Calculated properties

Sc2Zn (Cmcm, #63) was studied in r2SCAN meta-GGA, where its magnetic moment per atom equals 0.0 μB per atom.
Within r2SCAN meta-GGA, V6PtAu (Pm-3, #200) is found to have a magnetic moment per atom of 0.0 μB per atom.
KNiAsO4 (R-3) was studied in r²SCAN+U, where its magnetic moment per atom equals 0.0 μB per atom.
Mn2VSe3 (P2_1/m, #11) was studied in r²SCAN+rVV10, where its magnetic moment per atom equals 0.0 μB per atom.
Within r2SCAN meta-GGA, KRaEuWO6 (F-43m, #216) is found to have a magnetic moment per atom of 0.6 μB per atom.
K2TlMnCl8 (P-1, #2) was studied in r²SCAN+U+rVV10, where its magnetic moment per atom equals 0.3 μB per atom.
KZn(O2)Cl3 (P21/c) was studied in r²SCAN+rVV10, where its magnetic moment per atom equals 0.3 μB per atom.
Sr2RuO5 (Pnma, #62) was studied in r2SCAN meta-GGA, where its magnetic moment per atom equals 0.0 μB per atom.